{"formula": "clean Co(0001) vs. amorphous SiO2 with 4.1 OH/nm²", "case": "initial uptake of HfCl4 after the inhibitor acetic acid (100 Pa; a full layer wherever it stays), 10 Pa precursor partial pressure", "xc": "transition-state theory on r2SCAN+rVV10 (no better than guessing on published processes)", "remark": "this method missed its lab check on sticking probabilities; first steps on ideal surfaces, not a film's selectivity; one patch of a glass that a learned potential made; the limits are for a further step that takes 1 s or no time; the slab has a lower form; this approach missed its lab check on selectivity; uptake on SiO2 may be too low", "lower bound on the base-10 logarithm of the uptake rate on Co(0001) relative to SiO2 at 150 °C": -3.2, "upper limit of log10 of the uptake rate on Co(0001) over that on SiO2 at 150 °C": -0.7}